Simulation summary

rev-vdW-DF2 run on c-CH(SiH2)CHCHCHCH on NiSi(111) with mixed Ni/Si termination finished: net Bader charge of the adsorbate = -1.72 e, adsorption-induced work function change at a coverage of one adsorbate per 1.16 nm² = -0.45 eV, highest harmonic wavenumber of the adsorbate = 3003 cm⁻¹
rev-vdW-DF2 run on c-CCHCHCHCH on TiN(100) with mixed N/Ti termination finished: net Bader charge of the adsorbate = -0.98 e, adsorption-induced work function change at a coverage of one adsorbate per 1.07 nm² = 0.79 eV, highest harmonic wavenumber of the adsorbate = 3104 cm⁻¹